* VMoGe₄ (Pmc2₁): PET-OMat-S (machine-learned potential) bulk modulus K 139 GPa
* Mg₂ZrTiS₆ (R3): PET-OMAD-S (machine-learned potential) bulk modulus K 75 GPa
* vacancy-ordered double perovskite Cs2PbCl6 (Fm-3m): GGA-PBE bulk modulus K 8 GPa
* Ba₂SrTi₃O₉ (P3m1): rigid-ion Morse (force field) (remark: doubtful) bulk modulus K 164 GPa
* KLaHfO₄ (P4/nmm): r2SCAN meta-GGA bulk modulus K 97 GPa
* Al₃As₂P (P3m1): PET-MAD-S 1.6+D3(BJ) (machine-learned potential) bulk modulus K 73 GPa
* Cd₃Zn₃SSe₅ (P3m1): Stillinger-Weber (force field) bulk modulus K 63 GPa
* Cd3Bi2S2Cl8 (C2/m): DFT-LDA bulk modulus K 48 GPa